compound, space group, system, theory, work function Φ [eV]
InZr4SiC2 (11-20) surface, "P-6m2, No. 187", 6.6 Å thick layer, r2SCAN+D3(BJ), 2.99
In2AuPd (110) surface, "Fm-3m, No. 225", 4.7 Å thick layer, PBEsol, 4.49
MoVC (11-20) surface, "P3m1, No. 156", 5.9 Å thick layer, BEEF-vdW, 4.18
Ti2RuNi2Al5, P4/mmm, "(101) surface, 11.4 Å film", HISS, 3.84
RhBi2, P21/c, "(010) surface, 10.2 Å film", WC, 4.29
TiPtSi2, Pmn21, "(010) surface, 11.1 Å film", PBEsol, 4.04
Au2Pd5Te (100) surface, "I4/mmm, No. 139", 8.1 Å thick layer, PBEsol, 5.04
Au3Mg4As (10-10) surface, "R-3m, No. 166", 6.7 Å thick layer, PBEsol, 4.03
NbZr2 (100) surface, "P4/nmm, No. 129", 8.3 Å thick layer, r²SCAN, 3.24
Ni2Pt, -, "slab model of the (010) surface, ca. 11 Å thick, outermost nickel exchanged for iron", HSE06, 4.82
W2NbGe2Si4 (110) surface, "I4mm, No. 107", 4.6 Å thick layer, HSE06, 4.51
Sc4TiO4Se4, C2/m, "(001) surface, 16.2 Å film", AM05, 4.83